Formula	Symmetry	Method	Remark	Energy relative to the composition-weighted average of Rb2NaInI4 and Rb2NaInCl4 in their P2/m forms [meV atom⁻¹]
Rb2NaInI2Cl2	P2/m	LDA	doubtful: the cell and its end members may not have kept one structure	48.73